Formula, Functional, Remark, Harmonic free energy of adsorption at 10 Pa (200 °C) [eV], Harmonic free energy of adsorption at 10 Pa (300 °C) [eV], Harmonic free energy of adsorption at 10 Pa (400 °C) [eV]
atomic Cl adsorbed on Al-terminated D023-ZrAl3(110), r²SCAN+rVV10//rev-vdW-DF2, the same calculation in rev-vdW-DF2 missed its lab check on binding energies, -3.18, -2.98, -2.78
Al(CH2CHCH2)(C2H5)2 adsorbed on the (10-11) facet of Ni2Al3 with Al as the terminating layer, rev-vdW-DF2, this method missed its lab check on binding energies, -0.89, -0.58, -0.28
AlCl/Rh(100) adsorption system, r²SCAN+rVV10//rev-vdW-DF2, the same calculation in rev-vdW-DF2 missed its lab check on binding energies, -3.20, -2.96, -2.73
Sc(MeCp)3 adsorbed on Sc/Si-terminated ScSi(010) (axes c < a < b), rev-vdW-DF2, "this method missed its lab check on binding energies; an adsorbed state has a lower form, perhaps behind a barrier", -0.37, -0.04, 0.29
CH3Cl adsorbed on Al-terminated NiAl(100), r²SCAN+rVV10//rev-vdW-DF2, the same calculation in rev-vdW-DF2 missed its lab check on binding energies, 0.53, 0.74, 0.95
"ring adsorbate cyclo[CH2CH2CHCHCHCHCHCH] on η2-CuAl(001) (Al/Cu-terminated, b < c < a)", optB88-vdW//rev-vdW-DF2, the same calculation in rev-vdW-DF2 missed its lab check on binding energies, -1.38, -1.09, -0.80
CH3/Ir(100) adsorption system, optB88-vdW//rev-vdW-DF2, the same calculation in rev-vdW-DF2 missed its lab check on binding energies, -1.02, -0.78, -0.53
SiH3CH3 adsorbed on the Si-terminated (10-11) surface of hexagonal MoSi2, r²SCAN+rVV10//rev-vdW-DF2, the same calculation in rev-vdW-DF2 missed its lab check on binding energies, 0.72, 0.93, 1.13
adsorbed CH3C(CH2)NH2 on Ni–Si-terminated NiSi(010) (lattice constants ordered b < a < c), RPBE//rev-vdW-DF2, the same calculation in rev-vdW-DF2 missed its lab check on binding energies, 0.29, 0.60, 0.90
C6H6 on Si/Ti-terminated Ti5Si3(0001), r²SCAN+rVV10//rev-vdW-DF2, "the same calculation in rev-vdW-DF2 missed its lab check on binding energies; run without spin, with rev-vdW-DF2's change with spin added; the program warned about an electronic state", -0.84, -0.59, -0.33
CH3 on Al/Ru-terminated RuAl(110), optB88-vdW//rev-vdW-DF2, the same calculation in rev-vdW-DF2 missed its lab check on binding energies, -0.86, -0.61, -0.37